DFT results

Formula & System & Functional & Remark & Hill bulk modulus [GPa] & Hill shear modulus [GPa] \\
\hline
monoclinic (P21/c) HfO2 with Y on 3.12% of the cation sites and P on 3.12% of the cation sites & stress-free, one quasi-random Hf30YPO64 cell & r2SCAN+rVV10 & not checked against measurements & 213 & 86 \\
polar orthorhombic (Pca21) Hf0.5Zr0.5O2 with Al on 6.25% of the cation sites, Ti on 3.12% of the cation sites and compensating vacancies on 1.56% of the O sites & stress-free, one quasi-random Zr15Hf14Al2TiO63 cell & r²SCAN & not checked against measurements; uncertain, as one strain is very soft & 186 & 84 \\
tetragonal (P42/nmc) Hf0.5Zr0.5O2 with Al on 3.12% of the cation sites, Gd on 3.12% of the cation sites and compensating vacancies on 1.56% of the O sites & stress-free, one quasi-random Hf15Zr15AlGdO63 cell & r2SCAN+rVV10 & not checked against measurements & 184 & 55 \\
polar orthorhombic (space group No. 29) Hf$_{0.5}$Zr$_{0.5}$O$_2$ co-substituted with Gd (6.25% of cation sites) and Si (3.12% of cation sites) plus compensating O-site vacancies (1.56% of O sites) & σ = 0, single SQS configuration, Zr$_{15}$Hf$_{14}$Gd$_2$SiO$_{63}$ & r²SCAN & not checked against measurements & 195 & 91 \\
polar orthorhombic (Pca21) HfO$_2$ with Ba on 6.25% of the cation sites and Ta on 12.5% of the cation sites & σ = 0, single SQS configuration, Hf$_{26}$Ta$_4$Ba$_2$O$_{64}$ & GGA-PBEsol & not checked against measurements & 186 & 96 \\
Hf$_{0.5}$Zr$_{0.5}$O$_2$ (polar orthorhombic, No. 29) doped with Sc on 6.25% of cation sites and H on 3.12% of anion sites & σ = 0, single SQS configuration, Hf$_{15}$Zr$_{15}$Sc$_2$O$_{62}$H$_2$ & LDA & not checked against measurements & 227 & 111 \\
polar orthorhombic (Pca21) HfO2 with Al on 3.12% of the cation sites and P on 3.12% of the cation sites & stress-free, one quasi-random Hf30AlPO64 cell & r2SCAN+rVV10 & not checked against measurements; a more distorted form of the stress-free polar phase is lower & 201 & 102 \\